First-principles data

Q: What does LDA give for Si-site Ga (Ga(Si)) in orthorhombic bismuth metasilicate (space group #36) (1 in 4)?
A: The net spin magnetisation per cell is 0.999 μ_B and the max. atomic spin moment m_s is 0.178 μ_B.

Q: What does r2SCAN give for TlKS (space group Pnma)?
A: The conduction-band effective mass is 0.59 mₑ.

Q: What does r2SCAN give for Pt-site In (In(Pt)) in Cu3Au-type Pt₃Ti (16.7% In)?
A: The length of lattice vector a is 3.980 Å, the average bond length at the dopant site (12 nearest neighbors) is 2.815 Å and the volume change per atom is 4.609 %.

Q: What does PBEsol give for NbCu₂ intermetallic (space group #194)?
A: The minimum optical phonon frequency ω_min at the Γ point (imaginary modes negative) is 99.14 1/cm.